Simulation summary

Ga1 N1, (V_{N}–Hᵢ) defect complex, total spin moment of 1 μB in the +1 charge state and 0 μB in the 0 charge state by DD-r2SCAN (remark: one charge is never the lowest (negative U); from an extrapolated curve; such barriers missed their lab check, and real ones can be far lower) => classical capture barrier from the configuration-coordinate curves (electron capture at charge +1) 0.02 eV
4H-SiC, vanadium substitutional on silicon, at the k site of Si, total magnetic moment 1 μ_B for q = 0 and 2 μ_B for q = -1 by HSE (remark: such barriers missed their lab check, and real ones can be far lower) => classical capture barrier from the configuration-coordinate curves (electron capture at charge 0) 0.46 eV, Marcus capture barrier (electron capture at charge 0) 0.42 eV, Marcus capture barrier (hole capture at charge -1) 1.65 eV
monoclinic HfO₂ [P2₁/c], (Hᵢ–Hᵢ) defect complex, total magnetic moment 1 μB for q = +1 and 0 μB for q = 0, metastable configuration at q = +1 by DD-r2SCAN (remark: one charge is never the lowest (negative U); one vibration describes it poorly; the host also self-traps holes; from an extrapolated curve; such barriers missed their lab check, and real ones can be far lower) => classical capture barrier from the configuration-coordinate curves (hole capture at charge 0) 0.03 eV
alpha-Al₂O₃, P_{O}, total magnetic moment 0 μB for q = +3 and 1 μB for q = +2, metastable configuration at q = +2 by r²SCAN (remark: it has rearranged away from the named sites; one charge is never the lowest (negative U); such barriers missed their lab check, and real ones can be far lower) => classical capture barrier from the configuration-coordinate curves (electron capture at charge +3) 1.08 eV, Marcus capture barrier (electron capture at charge +3) 0.42 eV, classical capture barrier from the configuration-coordinate curves (hole capture at charge +2) 2.17 eV, Marcus capture barrier (hole capture at charge +2) 0.59 eV